Computed values

grain-boundary diffusion of Sb along the Σ11 (113)[11̄0] symmetric tilt boundary of fcc Rh | PBEsol (remark: the same calculation in r2SCAN missed its lab check) | excess energy of Sb on a substitutional site over the most favorable Sb configuration there 0.00 eV | relative energy of the substitutional Sb–vacancy pair on Rh sites, referenced to the most stable Sb state there 1.13 eV